compound	system	theory	remark	entropy of sublimation at 298 K and 1 bar [J/(mol K)]
the sublimation Al2(C11H23NO3)2(Me)2(s) → Al2(C11H23NO3)2(Me)2(g) (C11H23NO3 has SMILES COCCN(CC(C)(C)[O-])CC(C)(C)[O-])	molecular crystal, space group P-1, 1 formula unit per primitive cell	rev-vdW-DF2	this method missed its lab check on differences between like compounds; probably too high, as the crystal has no thermal expansion or disorder	302